Computed values

Li$_2$BeZnSb$_2$ (No. 115) | SOGGA | stiffness matrix element C13: 35.37 GPa | stiffness matrix element C33: 85.80 GPa | stiffness matrix element C44: 35.83 GPa | ν$_{VRH}$: 0.249 | aggregate compressional wave velocity V$_P$: 4.441 km s⁻¹ | isotropic aggregate V$_S$: 2.568 km s⁻¹
Y$_2$SiTe (No. 123) | DFT-LDA | stiffness matrix element C13: 18.14 GPa | stiffness matrix element C33: 201.6 GPa | stiffness matrix element C44: 26.48 GPa | ν$_{VRH}$: 0.279 | aggregate compressional wave velocity V$_P$: 4.897 km s⁻¹ | isotropic aggregate V$_S$: 2.713 km s⁻¹
La$_2$Mn$_2$O$_3$S$_2$ (No. 139) | DFT (PBEsol) (remark: not the ground state) | stiffness matrix element C13: 46.48 GPa | stiffness matrix element C33: 104.6 GPa | stiffness matrix element C44: 14.32 GPa | largest local spin magnetic moment μ$_{spin}$: 3.212 Bohr magnetons | ν$_{VRH}$: 0.336 | aggregate compressional wave velocity V$_P$: 4.478 km s⁻¹
CaCuMnGe$_2$ (No. 119) | DFT (PBEsol) | stiffness matrix element C13: 62.00 GPa | stiffness matrix element C33: 148.0 GPa | stiffness matrix element C44: 50.69 GPa | largest local spin magnetic moment μ$_{spin}$: 2.934 Bohr magnetons | ν$_{VRH}$: 0.262 | aggregate compressional wave velocity V$_P$: 4.931 km s⁻¹
Pb$_2$MgSnTe$_4$ (No. 166) | DFT (PBEsol) | stiffness matrix element C13: 35.93 GPa | stiffness matrix element C33: 68.54 GPa | stiffness matrix element C44: 36.30 GPa | ν$_{VRH}$: 0.273 | aggregate compressional wave velocity V$_P$: 3.341 km s⁻¹ | isotropic aggregate V$_S$: 1.868 km s⁻¹
VGeBi (No. 107) | HSE06 hybrid DFT | stiffness matrix element C13: 42.52 GPa | stiffness matrix element C33: 87.28 GPa | stiffness matrix element C44: 32.36 GPa | ν$_{VRH}$: 0.275 | aggregate compressional wave velocity V$_P$: 3.805 km s⁻¹ | isotropic aggregate V$_S$: 2.120 km s⁻¹
Y$_2$SeH$_4$ (No. 166) | HSE06 hybrid DFT | stiffness matrix element C13: 29.79 GPa | stiffness matrix element C33: 183.9 GPa | stiffness matrix element C44: 50.14 GPa | ν$_{VRH}$: 0.206 | aggregate compressional wave velocity V$_P$: 5.849 km s⁻¹ | isotropic aggregate V$_S$: 3.558 km s⁻¹
Ta$_2$MoIr (No. 123) | HSE06 hybrid DFT | stiffness matrix element C13: 180.3 GPa | stiffness matrix element C33: 470.6 GPa | stiffness matrix element C44: 99.98 GPa | ν$_{VRH}$: 0.349 | aggregate compressional wave velocity V$_P$: 4.874 km s⁻¹ | isotropic aggregate V$_S$: 2.347 km s⁻¹
NaLiSn$_2$I$_6$ (No. 146) | DFT (PBEsol) | stiffness matrix element C13: 14.92 GPa | stiffness matrix element C33: 26.14 GPa | stiffness matrix element C44: 8.56 GPa | ν$_{VRH}$: 0.346 | aggregate compressional wave velocity V$_P$: 2.342 km s⁻¹ | isotropic aggregate V$_S$: 1.135 km s⁻¹
MgZn$_2$S$_3$ (No. 156) | DFT (PBEsol) | stiffness matrix element C13: 43.78 GPa | stiffness matrix element C33: 127.2 GPa | stiffness matrix element C44: 20.85 GPa | ν$_{VRH}$: 0.333 | aggregate compressional wave velocity V$_P$: 5.558 km s⁻¹ | isotropic aggregate V$_S$: 2.784 km s⁻¹
Cd3Mg4S6Se (R3m) | DFT (PBEsol) | stiffness matrix element C13: 39.73 GPa | stiffness matrix element C33: 90.98 GPa | stiffness matrix element C44: 14.69 GPa | ν$_{VRH}$: 0.363 | aggregate compressional wave velocity V$_P$: 4.795 km s⁻¹ | isotropic aggregate V$_S$: 2.223 km s⁻¹